YCuO3 [Pnma] / r²SCAN / highest phonon frequency 667 cm-1 / highest longitudinal phonon frequency at gamma 667 cm-1 / mean phonon frequency 348 cm-1 / Debye temperature of the mean phonon frequency 668 K / widest phonon gap 0 cm-1 / zero point energy 64.7 meV/atom
Cu1 Mg1 O8 S2 [P21/c] / r²SCAN / highest phonon frequency 1286 cm-1 / highest longitudinal phonon frequency at gamma 1286 cm-1 / mean phonon frequency 510 cm-1 / Debye temperature of the mean phonon frequency 979 K / widest phonon gap 243 cm-1 / zero point energy 94.9 meV/atom
Ba4 In1 Nb1 O8 [Cmmm] / r²SCAN / highest phonon frequency 770 cm-1 / mean phonon frequency 258 cm-1 / Debye temperature of the mean phonon frequency 496 K / widest phonon gap 54 cm-1 / zero point energy 48.0 meV/atom / isochoric specific heat at 298 K 0.337 J/(g K)
Ba1 Fe1 La2 N4 [Cmcm] / r²SCAN (remark: has imaginary modes; may be too low, without LO-TO splitting) / highest phonon frequency 657 cm-1
Se1 Te4 Zn5 [P3m1] / r2SCAN+rVV10 / highest phonon frequency 232 cm-1 / highest longitudinal phonon frequency at gamma 232 cm-1 / mean phonon frequency 132 cm-1 / Debye temperature of the mean phonon frequency 254 K / widest phonon gap 0 cm-1 / zero point energy 24.6 meV/atom
K3AcBi2S6 [C2/m] / r2SCAN+rVV10 / highest phonon frequency 274 cm-1 / highest longitudinal phonon frequency at gamma 274 cm-1 / mean phonon frequency 145 cm-1 / Debye temperature of the mean phonon frequency 279 K / widest phonon gap 0 cm-1 / zero point energy 27.1 meV/atom
Mg3 Mo1 O6 [R3] / r²SCAN / highest phonon frequency 814 cm-1 / highest longitudinal phonon frequency at gamma 812 cm-1 / mean phonon frequency 394 cm-1 / Debye temperature of the mean phonon frequency 756 K / widest phonon gap 37 cm-1 / zero point energy 73.3 meV/atom
As1 Ba2 Bi1 Ca2 O1 [I4mm] / r2SCAN+rVV10 / highest phonon frequency 366 cm-1 / highest longitudinal phonon frequency at gamma 344 cm-1 / mean phonon frequency 145 cm-1 / Debye temperature of the mean phonon frequency 278 K / widest phonon gap 0 cm-1 / zero point energy 26.9 meV/atom
Ca2 Cu1 F8 Sr1 [P-1] / r²SCAN / highest phonon frequency 552 cm-1 / highest longitudinal phonon frequency at gamma 552 cm-1 / mean phonon frequency 247 cm-1 / Debye temperature of the mean phonon frequency 474 K / widest phonon gap 21 cm-1 / zero point energy 45.9 meV/atom
CsLiCrO4 (lithium cesium chromate) [P21/c] / r²SCAN / highest phonon frequency 1009 cm-1 / highest longitudinal phonon frequency at gamma 1009 cm-1 / mean phonon frequency 371 cm-1 / Debye temperature of the mean phonon frequency 712 K / widest phonon gap 403 cm-1 / zero point energy 69.0 meV/atom
La3AsS6 [Cmc21] / r2SCAN+rVV10 / highest phonon frequency 368 cm-1 / highest longitudinal phonon frequency at gamma 366 cm-1
Li1 Lu1 O8 W2 [P2/c] / r²SCAN / highest phonon frequency 935 cm-1 / highest longitudinal phonon frequency at gamma 935 cm-1 / mean phonon frequency 384 cm-1 / Debye temperature of the mean phonon frequency 736 K / widest phonon gap 23 cm-1 / zero point energy 71.4 meV/atom
Ba2 Ir1 O4 [I41/acd] / r²SCAN (remark: may be too low, without LO-TO splitting) / highest phonon frequency 668 cm-1
Ba3 Mg1 O8 Si2 [P-3] / r²SCAN / highest phonon frequency 1044 cm-1 / highest longitudinal phonon frequency at gamma 1044 cm-1 / mean phonon frequency 376 cm-1 / Debye temperature of the mean phonon frequency 721 K / widest phonon gap 282 cm-1 / zero point energy 69.9 meV/atom
Ag3 Sb1 Se4 [Pmn21] / r2SCAN+rVV10 / highest phonon frequency 250 cm-1 / highest longitudinal phonon frequency at gamma 249 cm-1 / mean phonon frequency 113 cm-1 / Debye temperature of the mean phonon frequency 216 K / widest phonon gap 35 cm-1 / zero point energy 21.0 meV/atom
FeB2 (iron diboride) [Pnma] / r²SCAN / highest phonon frequency 947 cm-1 / mean phonon frequency 502 cm-1 / Debye temperature of the mean phonon frequency 964 K / widest phonon gap 128 cm-1 / zero point energy 93.4 meV/atom / isochoric specific heat at 298 K 0.609 J/(g K)
Au1 Cu2 S4 Sb1 [I-42m] / r²SCAN (remark: has imaginary modes; may be too low, without LO-TO splitting) / highest phonon frequency 330 cm-1
Ca1 Mg2 Rh1 [Pnma] / r²SCAN / highest phonon frequency 300 cm-1 / mean phonon frequency 172 cm-1 / Debye temperature of the mean phonon frequency 330 K / widest phonon gap 0 cm-1 / zero point energy 32.0 meV/atom / isochoric specific heat at 298 K 0.488 J/(g K)
EuFeTeO6 [P-31c] / r2SCAN+U (remark: may be too low, without LO-TO splitting) / highest phonon frequency 705 cm-1
Bi1 Li1 O4 Pd2 [P4/nmm] / r²SCAN / highest phonon frequency 610 cm-1 / highest longitudinal phonon frequency at gamma 600 cm-1 / mean phonon frequency 347 cm-1 / Debye temperature of the mean phonon frequency 665 K / widest phonon gap 33 cm-1 / zero point energy 64.5 meV/atom
Al1 Ir1 Y1 [Pnma] / r²SCAN / highest phonon frequency 307 cm-1 / mean phonon frequency 167 cm-1 / Debye temperature of the mean phonon frequency 320 K / widest phonon gap 63 cm-1 / zero point energy 31.0 meV/atom / isochoric specific heat at 298 K 0.228 J/(g K)
C2H3O3PPb [R-3] / r2SCAN+rVV10 / highest phonon frequency 3200 cm-1 / mean phonon frequency 829 cm-1 / Debye temperature of the mean phonon frequency 1591 K / widest phonon gap 1450 cm-1 / zero point energy 154.2 meV/atom / isochoric specific heat at 298 K 0.428 J/(g K)
orthorhombic terbium manganite / r2SCAN+U / highest phonon frequency 667 cm-1 / highest longitudinal phonon frequency at gamma 667 cm-1 / mean phonon frequency 335 cm-1 / Debye temperature of the mean phonon frequency 642 K / widest phonon gap 0 cm-1 / zero point energy 62.3 meV/atom
Ag1 Te2 Tm1 [P-421m] / r2SCAN+rVV10 / highest phonon frequency 167 cm-1 / highest longitudinal phonon frequency at gamma 167 cm-1 / mean phonon frequency 94 cm-1 / Debye temperature of the mean phonon frequency 181 K / widest phonon gap 0 cm-1 / zero point energy 17.5 meV/atom
Ba1 In1 O4 Y1 [P21/c] / r²SCAN / highest phonon frequency 661 cm-1 / mean phonon frequency 275 cm-1 / Debye temperature of the mean phonon frequency 527 K / widest phonon gap 12 cm-1 / zero point energy 51.1 meV/atom / isochoric specific heat at 298 K 0.363 J/(g K)
Ca2 O3 V1 [Immm] / r2SCAN+U / highest phonon frequency 566 cm-1 / highest longitudinal phonon frequency at gamma 566 cm-1 / mean phonon frequency 315 cm-1 / Debye temperature of the mean phonon frequency 603 K / widest phonon gap 0 cm-1 / zero point energy 58.5 meV/atom
MgO (magnesia) [Ibam] / r²SCAN / highest phonon frequency 727 cm-1 / highest longitudinal phonon frequency at gamma 727 cm-1 / mean phonon frequency 406 cm-1 / Debye temperature of the mean phonon frequency 779 K / widest phonon gap 0 cm-1 / zero point energy 75.5 meV/atom; vs experiment: MgO (Fm-3m): Debye temperature = 945 K (300 K, from elastic constants); MgO (NaCl type, Fm-3m): zone-centre LO phonon = 717 cm⁻¹ (infrared reflection analysis)
Cs1 I8 K3 Rb4 [R-3m] / r2SCAN+rVV10 / highest phonon frequency 124 cm-1 / highest longitudinal phonon frequency at gamma 124 cm-1 / mean phonon frequency 66 cm-1 / Debye temperature of the mean phonon frequency 127 K / widest phonon gap 0 cm-1 / zero point energy 12.3 meV/atom
Al1 Cu4 In3 Se8 [P1] / r²SCAN / highest phonon frequency 353 cm-1 / highest longitudinal phonon frequency at gamma 352 cm-1 / mean phonon frequency 148 cm-1 / Debye temperature of the mean phonon frequency 284 K / widest phonon gap 109 cm-1 / zero point energy 27.5 meV/atom
Cd1 Cs5 F15 Ni4 [P63/mmc] / r2SCAN+U / highest phonon frequency 486 cm-1 / mean phonon frequency 212 cm-1 / Debye temperature of the mean phonon frequency 407 K / widest phonon gap 27 cm-1 / zero point energy 39.4 meV/atom / isochoric specific heat at 298 K 0.432 J/(g K)
Ca6 S8 Zr1 [Fm-3m] / r²SCAN / highest phonon frequency 352 cm-1 / highest longitudinal phonon frequency at gamma 352 cm-1 / mean phonon frequency 204 cm-1 / Debye temperature of the mean phonon frequency 392 K / widest phonon gap 0 cm-1 / zero point energy 38.0 meV/atom
Ba3 Ir1 O7 [P4/mbm] / r²SCAN (remark: has imaginary modes; may be too low, without LO-TO splitting) / highest phonon frequency 733 cm-1